Calculated properties

We ran rVV10 on Mo3Se2S2Te2 (Cm, No. 8) (pressure: 1.5 GPa) and found that its hole effective mass m_h* harmonically averaged over directions is 0.944 m_e.

We ran r²SCAN+D3(BJ) on C3H8ClNO4 (P21/c, No. 14) (pressure: 4 GPa) (remark: doubtful) and found that its hole effective mass m_h* harmonically averaged over directions is 3.448 m_e.

When ordered IrSnSe0.5S0.5 (Pc, No. 7) (biaxial ε_∥ = +1.2%, (010) plane) is calculated with GGA-PBEsol (remark: doubtful), the hole effective mass m_h* harmonically averaged over directions is 0.340 m_e.

When SeO2 (Aea2, No. 41) is calculated with LDA+SOC (remark: doubtful), the hole effective mass m_h* harmonically averaged over directions is 1.658 m_e.

We ran GGA-PBEsol on RbLiCuAs (P21/m) and found that its hole effective mass m_h* harmonically averaged over directions is 0.268 m_e.

We ran HSE06+D3 on CHBr3 (P63) (at 3 GPa) (remark: doubtful) and found that its hole effective mass m_h* harmonically averaged over directions is 0.987 m_e.

We ran WC on AgHgSI (Pmma, No. 51) (biaxial ε_∥ = +2.4%, (001) plane) (remark: doubtful) and found that its hole effective mass m_h* harmonically averaged over directions is 1.284 m_e.

We ran rSCAN on MgBe3Se4 (P-43m) (+1.5% biaxial strain in the (001) plane) and found that its hole effective mass m_h* harmonically averaged over directions is 0.496 m_e, its strain energy E_s is 2.785 meV atom⁻¹ and its average of the two in-plane principal stresses (tension taken as positive) is 1.558 GPa.

We ran GGA-PBEsol on MgTiO3 (P4mm) (remark: doubtful) and found that its hole effective mass m_h* harmonically averaged over directions is 1.375 m_e.

When CdAuF5 (P-1, No. 2) (-2.25% (001) biaxial strain, out-of-plane dimension fixed) is calculated with r²SCAN, the hole effective mass m_h* harmonically averaged over directions is 1.824 m_e, the strain energy E_s is 4.839 meV atom⁻¹ and the average of the two in-plane principal stresses (tension taken as positive) is -2.292 GPa.

We ran GGA-PBEsol on Na5CuO2Te (P4/mmm, No. 123) ([100]–[001] shear strain: +3.6%) and found that its hole effective mass m_h* harmonically averaged over directions is 1.181 m_e, its strain energy E_s is 0.886 meV atom⁻¹ and its stress in shear is 0.389 GPa.

When InTlCl6 (R-3, No. 148) is calculated with SOGGA11 (remark: doubtful), the hole effective mass m_h* harmonically averaged over directions is 3.909 m_e.

We ran HSE on rhombohedral BiFeO3 (biaxial ε_∥ = -2%, (11-20) plane) (remark: doubtful) and found that its hole effective mass m_h* harmonically averaged over directions is 1.786 m_e.

We ran LDA on C8H19AlCl2N2 (P21) (remark: doubtful) and found that its hole effective mass m_h* harmonically averaged over directions is 4.623 m_e.

We ran rev-vdW-DF2 on InSbSSe2 (P3m1, No. 156) (uniaxially strained by -0.5% along [11-20]) and found that its hole effective mass m_h* harmonically averaged over directions is 0.436 m_e, its median optical transition energy is 2.862 eV, its strain energy E_s is 0.123 meV atom⁻¹ and its uniaxial stress (tension positive) is -0.288 GPa.

When Mg5HgS4Se2 (P3m1, No. 156) (-4.5% (11-20) biaxial strain, out-of-plane dimension fixed) is calculated with MGGAC, the hole effective mass m_h* harmonically averaged over directions is 0.625 m_e and the median optical transition energy is 7.910 eV.